{"formula": "Sc2TiNbGe2", "sg": "P-4m2", "case": "(001) surface, 7.3 Å film", "xc": "DFT-HSE06", "remark": "doubtful", "electron work function [eV]": 2.68}